First-principles data

intermetallic NiPt$_{2}$Ag(10-11) slab in R-3m, rhombohedral, terminated by a half-occupied layer of Ag over Pt by r²SCAN => atom-projected moment m of the Ni atoms closest to the surface 1.21 μB
Cu1 Eu2 O14 S2 Te2(0 1 1) slab in P-1, triclinic, terminated by a half-occupied layer of O over O, a half-occupied layer of S, O, a half-occupied layer of O and Eu by r²SCAN => atom-projected moment m of the Eu atoms closest to the surface 6.00 μB, atom-projected moment m of the Cu atoms closest to the surface 0.55 μB